Q: What does GGA-PBEsol give for ordered In0.6Al0.4P0.4As0.6 in Imm2?
A: The hole mass (harmonic mean over directions) is 0.140 m_e.